Computed values

Calculations on rutile GeO2 (P42/mnm) with Ce/(Ce+Ge) = 4.17% (1.5×10²¹ cm⁻³) (supercell with periodic neutral dopants, lattice constants from r2SCAN for the undoped host, mmm site, no spin-orbit) with TASK on r2SCAN geometries (remark: not checked against measurements) yield a calculated band gap of the undoped host of 3.386 eV. Calculations on InAs (F-43m) with Cl on 3.12% of the As sites (5.6×10²⁰ cm⁻³) (periodic array of neutral dopants, at the undoped r2SCAN+rVV10 lattice, site symmetry mm2, no spin-orbit coupling) with r²SCAN (remark: not checked against measurements) yield a calculated band gap of the undoped host of 0.128 eV. With LAK on r2SCAN geometries, we obtain for P-4m2 InAlP2 doped with 3.4×10^20 cm^-3 Se on P sites (1.56% substitution) (ordered alloy, neutral dopants in a periodic supercell, undoped r2SCAN lattice parameters, without SOC) (remark: not checked against measurements) a calculated band gap of the undoped host of 2.322 eV. With r²SCAN, we obtain for rhombohedral (R3m) InGaZnO4 in which 6.25% of the Ga is replaced by W ([W] = 7.7×10²⁰ cm⁻³) (layered host with Ga and Zn in separate planes, neutral periodic dopants, undoped r2SCAN lattice kept, Wyckoff site symmetry 3m, no SOC) (remark: not checked against measurements) a calculated band gap of the undoped host of 1.746 eV.